Computed values

r²SCAN+rVV10 predicts that lone silver adatom on suspended monolayer 1H-MoS2 with one oxygen dopant replacing an S atom of the upper face (where it lands from above) (remark: this method missed its lab check) has a height relative to the layer mid-plane (negative below) of 3.27 Å. r²SCAN+rVV10 gives one Na atom on defective free-standing monolayer 1H-MoS2 (a single V_S in the upper face) under 4% biaxial tension (where it lands from above) (remark: this method missed its lab check) a height relative to the layer mid-plane (negative below) of 2.70 Å. r²SCAN+rVV10 predicts that one Pt atom on free-standing monolayer 1H-MoTe2 with O in place of one Te of the upper face (at its deepest site) has a height relative to the layer mid-plane (negative below) of -0.59 Å, an electrons lost by Pt according to Bader charge analysis of -0.68 e, a Hirshfeld spin population of Pt, N↑ − N↓ of 0.00 μB, a total magnetisation of 0 μB, a d_min(Pt–Te) of 2.59 Å and a d_min(Pt–Mo) of 2.62 Å. r²SCAN+rVV10 predicts that 1H-MoSe2 monolayer, free-standing, with one top-side Se point vacancy and one Ca atom (at the transition state for passing through) has a height relative to the layer mid-plane (negative below) of -1.14 Å, an electrons lost by Ca according to Bader charge analysis of 1.29 e, a Hirshfeld spin population of Ca, N↑ − N↓ of 0.00 μB, a total magnetisation of 0 μB, a d_min(Ca–Se) of 2.51 Å and a d_min(Ca–Mo) of 2.75 Å. r²SCAN+rVV10 predicts that one Ag atom on a free-standing 1H-WSe2 sheet with a WSe3 vacancy complex cut from the top side, three Se neighbours of the missing W being absent (at the transition state for passing through) has a height relative to the layer mid-plane (negative below) of -1.44 Å, an electrons lost by Ag according to Bader charge analysis of 0.10 e, a Hirshfeld spin population of Ag, N↑ − N↓ of 0.04 μB, a total magnetisation of 1 μB, a d_min(Ag–Se) of 2.61 Å and a d_min(Ag–W) of 2.76 Å. r²SCAN+rVV10 predicts that one W atom on free-standing monolayer 1H-WSe2 with a vacancy of one W and three of its Se neighbours (cut from the upper face) (where it lands from below) (remark: this method missed its lab check) has a height relative to the layer mid-plane (negative below) of -0.72 Å. r²SCAN+rVV10 gives lone iridium adatom on suspended monolayer 1H-MoS2 with one oxygen dopant replacing an S atom of the upper face (at the transition state for passing through) a height relative to the layer mid-plane (negative below) of 0.98 Å, an electrons lost by Ir according to Bader charge analysis of 0.04 e, a Hirshfeld spin population of Ir, N↑ − N↓ of 0.02 μB, a total magnetisation of 1 μB, a d_min(Ir–S) of 2.24 Å and a d_min(Ir–Mo) of 2.41 Å. r²SCAN+rVV10 predicts that lone aluminum adatom on suspended monolayer 1H-MoTe2 with one oxygen dopant replacing an Te atom of the upper face (where it lands from above) (remark: this method missed its lab check) has a height relative to the layer mid-plane (negative below) of 2.85 Å.